First-principles data

When Br atom loss from gaseous SnBrI to form SnI is calculated with r²SCAN-D4//ωB97X-D3(BJ) (remark: not checked against measurements), the BDE(0 K) is 3.35 eV.

We ran DFT (LDA) on Ge-doped polar orthorhombic Hf0.25Zr0.75O2 (Pca2₁) with Ge on 6.25% of cation sites (cell and ions relaxed to zero stress, single Zr23Hf7Ge2O64 SQS cell, single-domain state, 1 along the long axis, 3 along P measured from the fluorite phase) (remark: not checked against measurements) and found that its piezoelectric tensor element e33 is -1.85 C/m², its piezoelectric tensor element e31 is -1.75 C/m², its piezoelectric tensor element e32 is -1.83 C/m², its piezoelectric tensor element e15 is -0.28 C/m² and its piezoelectric tensor element e24 is 0.99 C/m².

When the gas-phase reaction CH3N(CH3)CHCH2 → HN(CH3)2 + C2H2 is calculated with optB88-vdW//PBE0-D3(BJ) (remark: not checked against measurements), the ΔH_298K of reaction is 175.8 kJ/mol.

When electron-impact ion-pair formation from gas-phase TiOCl giving TiO⁺ and Cl⁻ is calculated with ωB97M-V//ωB97X-D3(BJ) (remark: not checked against measurements), the 0 K thermochemical threshold energy is 7.89 eV.

When one Pd atom on free-standing monolayer h-BN with a divacancy is calculated with RPBE on r²SCAN+rVV10 geometries (remark: the same calculation in r2SCAN+rVV10 missed its lab check), the −ΔE_ads at the most stable site, relative to the free atom is 4.88 eV, the energy at the top of the pass-through barrier, relative to the atom far from the sheet is -4.01 eV, the energy relative to an adatom on the pristine sheet at its deepest site is -4.40 eV and the ETS for penetration vs. adatom on the pristine sheet is -3.53 eV.

We ran DFT-r2SCAN on O at the Σ9 (111)/(-1-15)[1-10] asymmetric tilt grain boundary in fcc Cu (one solute atom per 1.00 nm²) (remark: not checked against measurements) and found that its free-surface segregation energy, ΔE_seg^FS, relative to interstitial solute in bulk Cu, for the lowest-energy site on either fracture surface (negative = segregation favored) is -2.32 eV.

We ran r²SCAN ΔSCF on an In atom (neighbours O at 2.11, 2.15, 2.17, 2.23 and 2.25 Å; H at 1.93 Å; nearest metal In at 3.09 Å; 1.93 Å from the defect) at an O vacancy holding one H (charge +1; as H on metal; the missing O was bonded to 2 In and 2 Ga; nearest metals Ga at 2.1 Å, In at 2.2 Å, In at 2.2 Å, Ga at 2.4 Å and In at 3.5 Å) in amorphous In-Ga-Zn oxide (In:Ga:Zn = 3:2:1) (remark: not checked against measurements; a learned potential made the glass; without the cell's charged background, about 0.2 eV higher per unit of positive charge) and found that its In 3d binding energy relative to the average for indium in the defect-free film is 0.00 eV.

We ran PBEsol ΔSCF on r²SCAN+rVV10 geometries on a surface Ru atom (bonded to 9 Ru, and to Cl of the adsorbate; level with the adsorbate-free surface's top heavy atom; one of 6 alike) beside the adsorbed product of the step MoO2Cl* → MoO2* + Cl* (earlier: MoO2Cl2 dissociates at its bond to Cl) on Ru(0001) (clean surface) (areal coverage of 0.99 per square nanometer) (remark: its lab check passed, but had no case like this; the product may have lower forms) and found that its Ru 3d5/2 core-electron binding energy (CEBE) from EF on a scale anchored to one measured line is 279.78 eV and its ΔBE(Ru 3d5/2) vs. the substrate peak is -0.21 eV.